## HfO₂ in the tetragonal P42/nmc phase with 6.25% yttrium and 6.25% niobium substitution on the cation sublattice, stress-free, one quasi-random Hf28Y2Nb2O64 cell
DFT (PBEsol) results
remark: not checked against measurements
theoretical bandgap (counting any defect levels): 3.4 eV

## wurtzite Al₀.₇₅Sc₀.₂₅N alloyed with Mg and Zr at 2.08% and 2.08% of the cation sites, respectively, stress-free, one quasi-random Al34Sc12ZrMgN48 cell
r²SCAN+rVV10 results
remark: the same calculation in HSE06 missed its lab check
theoretical bandgap (counting any defect levels): 3.8 eV

## two-layer heterojunction with PtS₂ above and polar α-In₂Se₃ below, 2×2 on √3×√3 cells, rotated by 30°, the polar layer strained to fit, the polar layer's dipole towards PtS2, which lies on its fourfold side
HSE06 on r²SCAN+rVV10 geometries results
remark: not checked against measurements
theoretical bandgap: 1.3 eV

## polar orthorhombic (Pca21) HfO2 with Ce on 12.5% of the cation sites, with the dopants filling adjacent cation planes in turn, normal to the polar phase's b axis, stress-free, Hf28Ce4O64 cell
HSE06 on r²SCAN+rVV10 geometries results
remark: not checked against measurements
theoretical bandgap (counting any defect levels): 3.9 eV

## SrTiO₃ (perovskite, 4 f.u.) with 1 Al-for-Ti and 1 Ta-for-Ti substitutions, lowest arrangement found, stress-free, space group P4/m
DFT-LDA results
remark: not checked against measurements
theoretical bandgap: 1.9 eV

## an NbOI2-type monolayer of NbOCl2, at +4% biaxial strain, relaxed from a polar start
HSE06 on r²SCAN+rVV10 geometries results
remark: not checked against measurements
theoretical bandgap: 2.1 eV

## ZrO₂ in the tetragonal P42/nmc phase with 6.25% aluminum and 6.25% tantalum substitution on the cation sublattice, clamped to the polar phase's (001) plane at -2% biaxial strain, in its own lowest orientation, one quasi-random Zr28Al2Ta2O64 cell
DFT-LDA results
remark: not checked against measurements
theoretical bandgap (counting any defect levels): 3.7 eV

## SrTiO₃ (perovskite, 4 f.u.) with 1 Sc-for-Ti and 1 Ta-for-Ti substitutions, lowest arrangement found, stress-free, space group P1
DD-PBE0 on r²SCAN+rVV10 geometries results
remark: not checked against measurements; its symmetry isn't settled
theoretical bandgap: 4.0 eV

## P21/c Hf₀.₅Zr₀.₅O₂ co-doped with 3.12% Al and 3.12% Sc on the cation sublattice, charge-compensated by vacancies on 1.56% of O sites, stress-free, one quasi-random Hf15Zr15AlScO63 cell
HSE06 hybrid DFT results
remark: not checked against measurements
theoretical bandgap (counting any defect levels): 5.3 eV

## P21/c ZrO₂ co-doped with 3.12% Ga and 3.12% Sc on the cation sublattice, charge-compensated by vacancies on 1.56% of O sites, stress-free, one quasi-random Zr30GaScO63 cell
DFT-LDA results
remark: not checked against measurements
theoretical bandgap (counting any defect levels): 3.6 eV

## wz-Zn₀.₆₇Mg₀.₃₃O with a cation-site Be concentration of 16.7%, stress-free, one quasi-random Zn24Mg16Be8O48 cell
HSE06 hybrid DFT results
remark: this method missed its lab check
theoretical bandgap (counting any defect levels): 3.8 eV

## zinc blende ZnO with Sr on 16.7% of the cation sites, stress-free, one quasi-random Zn40Sr8O48 cell
HSE06 on r²SCAN+rVV10 geometries results
remark: this method missed its lab check
theoretical bandgap (counting any defect levels): 2.8 eV

## ferroelectric orthorhombic (Pca2_1) HfO₂ with 3.12% uncompensated oxygen vacancies (per O site), (001) film at 0% biaxial strain, Hf32O62 cell, uniform polarization reversal through the tetragonal structure
HSE06 on r²SCAN+rVV10 geometries results
theoretical bandgap (at the transition state): 2.3 eV

## monoclinic (P21/c) Hf0.5Zr0.5O2 with Ca on 3.12% of the cation sites and compensating vacancies on 1.56% of the O sites, clamped to the polar phase's (111) plane at -1% biaxial strain, in its own lowest orientation, one quasi-random Zr16Hf15CaO63 cell
HSE06 on r²SCAN+rVV10 geometries results
remark: not checked against measurements; the monoclinic phase is strongly distorted
theoretical bandgap (counting any defect levels): 5.4 eV

## (010) 180° domain wall in orthorhombic Pca21 HfO₂, with the tetragonal pattern kept and the polar layers in register, strained across the polar axis by -3% along a and 0% along b
HSE06 on r²SCAN+rVV10 geometries results
remark: not checked against measurements
theoretical bandgap (of a single domain, on the supercell's k-mesh): 6.1 eV
theoretical bandgap (with the walls, on the supercell's k-mesh): 6.0 eV
valence-band edge shift with respect to the single domain: 0.10 eV
CBO relative to a single domain: 0.00 eV

## Y/Cl co-substituted anatase TiO₂ with 1 Y on the Ti sublattice and 1 Cl on the O sublattice per 8 f.u., lowest arrangement found, stress-free, space group Cm
DD-PBE0 on r²SCAN+rVV10 geometries results
remark: not checked against measurements; functionals give different space groups
theoretical bandgap: 3.8 eV

## non-polar orthorhombic (Pbcn) HfO2 with Mg on 3.12% of the cation sites and compensating vacancies on 1.56% of the O sites, clamped to the polar phase's (111) plane at +3% biaxial strain, in its own lowest orientation, one quasi-random Hf31MgO63 cell
HSE06 on r²SCAN+rVV10 geometries results
remark: not checked against measurements
theoretical bandgap (counting any defect levels): 5.7 eV

## Dy-doped monoclinic HfO₂ (P21/c) with Dy on 18.8% of cation sites and charge-compensating vacancies on 4.69% of O sites, stress-free, one quasi-random Hf26Dy6O61 cell
DFT-LDA results
remark: not checked against measurements; 4f levels left out
theoretical bandgap (counting any defect levels): 3.8 eV

## polar orthorhombic (Pca21) HfO2 with Ce on 6.25% of the cation sites, (001) film at +2% biaxial strain, one quasi-random Hf30Ce2O64 cell, uniform polarization reversal with the polar and spacer layers swapping roles
HSE06 on r²SCAN+rVV10 geometries results
theoretical bandgap (at the transition state): 4.0 eV

## tetragonal (P42/nmc) ZrO₂:Y with Y at a cation-site fraction of 6.25% and compensating V_O at an O-site fraction of 1.56%, clamped to the polar phase's (111) plane at -2% biaxial strain, in its own lowest orientation, one quasi-random Zr30Y2O63 cell
DFT-LDA results
remark: not checked against measurements
theoretical bandgap (counting any defect levels): 3.9 eV

## SrTiO₃–BaTiO₃ perovskite superlattice with (111) orientation, 1 and 1 cation planes in turn, stress-free, space group R3m
DFT (PBEsol) results
remark: not checked against measurements
theoretical bandgap: 2.1 eV

## Ca2HfO4 (Pbca)
r²SCAN+rVV10 results
remark: this method missed its lab check
theoretical bandgap: 4.9 eV

## wz-Ga₀.₇₅Sc₀.₂₅N with a cation-site La concentration of 16.7%, stress-free, one quasi-random Ga28Sc12La8N48 cell
HSE06 hybrid DFT results
remark: this method missed its lab check
theoretical bandgap (counting any defect levels): 2.7 eV

## La-doped antipolar orthorhombic Pbca ZrO₂ with 18.8% La on the cation sites and 4.69% charge-compensating O vacancies on the O sites, stress-free, one quasi-random Zr26La6O61 cell
HSE06 on r²SCAN+rVV10 geometries results
remark: not checked against measurements
theoretical bandgap (counting any defect levels): 5.1 eV